{"formula": "pristine (110) facet of Cu", "case": "ordered monolayer of the thiol C8H18S (R-SH → RS* + ½ H2, R = octyl), 4.46 molecules per square nanometre, with 2 in the computational cell", "xc": "rev-vdW-DF2", "remark": "this kind of calculation missed its lab check; without the metal adatoms that real thiolates bind", "monolayer thickness (from the uncoated surface's top atom to the molecules', not counting H) [Å]": 9.4}
{"formula": "bare NiAl(110)", "case": "ordered monolayer of the thiol C10H5F17S (R-SH → RS* + ½ H2, R = 1H,1H,2H,2H-perfluorodecyl), 3.46 molecules per nm², 2 per cell", "xc": "rev-vdW-DF2", "remark": "this kind of calculation missed its lab check", "monolayer thickness (from the uncoated surface's top atom to the molecules', not counting H) [Å]": 13.5}
{"formula": "bare Re(0001)", "case": "ordered monolayer of the amine C8H19N (R-NH2 → RNH2*, R = octyl), 4.36 molecules per nm², 2 per cell", "xc": "rev-vdW-DF2", "remark": "this kind of calculation missed its lab check", "monolayer thickness (from the uncoated surface's top atom to the molecules', not counting H) [Å]": 10.1}
{"formula": "pristine (010) surface of β-Ga2O3", "case": "ordered monolayer of the phosphonic acid C4H11O3P (R-PO(OH)2 → RPO3H* + H*, R = butyl, H* on a surface anion), 1.46 molecules per square nanometre, with 1 in the computational cell", "xc": "rev-vdW-DF2", "remark": "this kind of calculation missed its lab check; protons moved, so the layer isn't quite the equation's product", "monolayer thickness (from the uncoated surface's top atom to the molecules', not counting H) [Å]": 3.8}